DFT results

r2SCAN run on polar orthorhombic (Pca21) HfO2 with Sr on 3.12% of the cation sites and compensating vacancies on 1.56% of the O sites, (001) film at -3% biaxial strain, one quasi-random Hf31SrO63 cell (remark: not checked against measurements) finished: cell length a = 5.101 angstrom, unit-cell parameter b = 4.884 angstrom, cell parameter c = 5.185 angstrom
r2SCAN+rVV10 run on BH₃ on an unpassivated Ge(100) wafer surface, p(2×2) with buckled dimers, adsorbed as the whole molecule, 0.78 per square nanometre finished: distortion energy of the surface on adsorption = 0.27 eV, adsorbate deformation energy = 1.51 eV, ΔE_int of the deformed adsorbate and slab = -3.27 eV, dispersion component of the adsorption energy from the nonlocal correlation functional = -0.12 eV, change in zero-point energy upon adsorption = 0.07 eV, maximum harmonic frequency of the adsorbate = 2634 1/cm